added chlorine atom in amorphous W₆₄B₂₀N₁₆, averaged over supercells, no ZPE correction by RPBE on rescaled r2SCAN geometries (remark: not checked against measurements; a most stable site has a host atom moved to another place, and a lower one may have been missed; a learned potential made the glass) -> energy change per atom on dissolving from Cl₂ gas into the most stable site 1.23 eV